compound; symmetry; case; functional; ballistic-limit conductance per cross-sectional area, current crossing the (111) plane [×10¹⁵ S/m²]
LaNiSi2; Cmcm; DFT-r2SCAN optimised structure, c0 < a0 < b0; LAK; 0.529